Calculated properties

- HZO (Pc), C–Si complex (C$_\text{O}$–Si$_\text{Hf}$), polar orthorhombic phase, Hf and Zr in alternate (001) planes, charge +4, at a 4-fold site of O, C1 symmetry, local vibrational mode: the 2nd highest of 5, mainly a stretch of O-C: r2SCAN (remark: its lab check passed, but had no case like this) harmonic frequency ω 1397 1/cm, harmonic vibrational wavenumber after ¹²C → ¹³C isotopic substitution of the defect's C 1360 1/cm, ¹⁸O-labelled mode wavenumber in the harmonic approximation (label replacing one ¹⁶O at 1.28 Å from the C of the defect) 1373 1/cm
- wurtzite AlN containing 50 at.% scandium relative to total cations, zero stress, one Al$_{24}$Sc$_{24}$N$_{48}$ special quasirandom structure (SQS): r2SCAN+rVV10 a 3.385 Å, c-axis lattice constant 4.816 Å
- bare a-InGaZnO$_4$ surface, surface Ga atom (bonded to 4 O, and to N of the adsorbate; 2.0 Å below the adsorbate-free surface's top heavy atom) beside intact adsorbed Sn(NMe2)4, adsorbed at an areal density of 0.86/nm²: r2SCAN+rVV10 (remark: one small patch, and a learned potential made the glass) shortest Ga-O bond distance 1.84 Å, max. Ga-O bond distance 2.02 Å, substrate–adsorbate bond distance d(Ga–N) 2.05 Å
- hydrogen interstitial (H_i) in a-In-Ga-Zn-O with In:Ga:Zn = 2:1:1, charge: -1, geometry: hydroxyl, O–Ga: 2.03 Å, O–In: 2.30 Å, H to next O: 1.97 Å: r2SCAN (remark: a learned potential made the glass; this method's wavenumbers just missed their lab check) harmonic O–H stretch wavenumber 3469 1/cm, length of the O–H bond 0.980 Å, net Bader charge of H 0.61 e